Calculated properties

Task: estimate the PBEsol+D3 result for zinc-blende GeC (space group F-43m).
Answer: cell volume per atom 11.9 Å³ per atom